| Crystal | Space group | Theory | Remark | Energy of mixing from Hf3N2O3 and Ge3N2O3 in the Cmcm structure [meV/atom] |
|---|---|---|---|---|
| Hf₂GeN₂O₃ | Cmc2₁ | DFT-LDA | doubtful: it includes the strain energy of another functional's geometry | 78.39 |
| Hf₃Ge₃N₄O₆ | Amm2 | DFT (PBEsol) | doubtful: the cell and its end members may not have kept one structure | 103.8 |
| HfGe₅N₄O₆ | Cm | DFT-LDA | doubtful: it includes the strain energy of another functional's geometry | 66.52 |